hexagonal Ba6N2BiSb [P-6m2, no. 187] was studied in HSE03 (remark: doubtful: it includes the strain energy of another functional's geometry), where its ΔE_mix vs. P63/mmc Ba3NSb and P63/mmc Ba3NBi equals 0.901 meV/atom.